| Formula | Space group | Functional | Result |
|---|---|---|---|
| ScAl(BO$_{3}$)$_{2}$ | R$\bar{3}$, rhombohedral | r²SCAN | volume 8.9 Å³/atom |
| Mo$_{3}$Si$_{4}$ | I4/mmm, tetragonal | r²SCAN | density 6.94 g/cm³; energy above competing phases 34 meV/atom; cohesive energy 5.48 eV/atom; states at Fermi level 0.24 per eV per atom |